the reaction CCH2CHCH(O)CHC* → CHCH(O)CHC* + CH2C* on Ru(0001) | harmonic transition-state theory on optB88-vdW//rev-vdW-DF2 (remark: the same calculation in rev-vdW-DF2 missed its lab check on barriers) | log10(kf/s⁻¹) at 200 °C: 5.6 | log10(kf/s⁻¹) at 300 °C: 7.0 | log10(kf/s⁻¹) at 400 °C: 7.9 | base-10 logarithm of the per-site reverse rate constant in s⁻¹ at 300 °C and unit coverages: 6.5
α-quartz silica (#154), Ge_Si-O_i, charge +2, spin 1, about C1 symmetry, nucleus: Si with 4 O at 1.55 to 1.93 Å, 2.77 Å from the atom with the most spin | HSE | spin density integrated over the atom's Voronoi cell: 0.020 electrons | integrated s spin density inside the atomic PAW sphere: 0.002 electrons | atomic p spin population ρp (PAW sphere): 0.008 electrons | d-projected spin magnetization within the atom's PAW sphere: 0.007 electrons
amorphous HfO2 with 6.7 OH/nm², reaction [C6H13S]* + Hf(NMe2)4 → NMe2* + [C6H13S]Hf(NMe2)3 (Hf(NMe2)4 = tetrakis(dimethylamido)hafnium) at a full inhibitor layer of hexanethiol (bound by HexSH + OH* → C6H13S* + H2O; 4.2 per nm²), in-plane cell area 1.19 nm², pressure of the gas 10 Pa | transition-state theory on r2SCAN+rVV10 (remark: not checked against measurements; from a constrained structure, not a true saddle; in the adsorbed product the ligand only bridges to the surface; one patch of a glass that a learned potential made; the constraint may raise the top; the products lie above the transition state; the separated products may be too high; with estimated vibrations) | log10 of the net turnover frequency in s⁻¹ at 150 °C, neglecting competing reactions: -24.3 | log10 of the net turnover frequency in s⁻¹ at 250 °C, neglecting competing reactions: -21.2 | log10 of the net turnover frequency in s⁻¹ at 350 °C, neglecting competing reactions: -19.1
a-InGaZnO4, O atom (bonded to 2 In and 2 Ga; 3.99 Å from the defect) at an O vacancy holding two H (charge +2; as one H on metal and a hydroxyl; the missing O was bonded to 2 In and 1 Zn; nearest metals In at 2.0 Å, In at 2.3 Å, Zn at 2.7 Å, Ga at 3.4 Å and Ga at 3.6 Å) | LAK on r2SCAN geometries (remark: such values missed their lab check; a learned potential made the glass; the structure isn't a minimum in HSE06) | ¹⁷O C_Q: -1.53 MHz
otherwise H-terminated Si(110), reaction CH3* + H* → CH4(g) (recombinative desorption) at two top atoms that surface each other across a trough (Si-CH3 and Si-H), A = 1.25 nm² per surface cell | r2SCAN+rVV10 | TS distance between the C and H atoms that become bonded: 1.28 Å | R(Si-C) in the transition-state geometry, bond broken: 2.17 Å | R(Si-H) in the transition-state geometry, bond broken: 2.14 Å | lower bound on the imaginary vibrational wavenumber of the transition state: 1045 cm⁻¹
gas-phase reaction MoOF4 → MoF4 + O | a collision-limit estimate on r2SCAN-D4//PBE0-D3(BJ) with Lindemann falloff (remark: not checked against measurements) | decadic logarithm of the maximum rate coefficient in s⁻¹ at 300 °C in 100 Pa of N2: -37.6
clean Mo(110), band of the up-and-down vibration of H bonded to three Mo (mixed with the in-plane vibration of H bonded to three Mo; one mode per cell) at the reacting site after the step EtSH → SEt* + H* (EtSH dissociates at a bond to H), in-plane cell area of 1.1 nm² | GGA-PBEsol (remark: not checked against measurements; the product may have lower forms) | infrared intensity per cell for polarization perpendicular to the surface: 0.2 km/mol